Calculated properties

Formula & Symmetry & Case & Theory & Lowest optical phonon at the zone centre (negative if imaginary) [cm⁻¹] \\
\hline
tetragonal Au₂RaI₆ & I4/mmm & - & DFT-PBEsol & 31.83 \\
cubic PtFe₄Cr & F4̄3m & - & DFT-r2SCAN & 117.2 \\
rhombohedral ZrTeHCl & R3m & - & SevenNet-0+D3(BJ) (machine-learned potential) & 91.05 \\
cubic KTaO₃ (potassium tantalum oxide) & Pm3̄m & +3.6% shear strain between [110] and [001] & DFT-r2SCAN & -60.81 \\